Simulation summary

amorphous Ga2O3, O atom (bonded to 3 Ga; 2.75 Å from the defect) at interstitial H (charge +1; as a hydroxyl; nearest metals Ga at 2.3 Å, Ga at 2.4 Å, Ga at 2.7 Å, Ga at 2.7 Å and Ga at 3.0 Å) | r2SCAN (remark: such values missed their lab check; a learned potential made the glass) | ¹⁷O QCC (C_Q) 4.24 MHz | quadrupolar asymmetry 0.06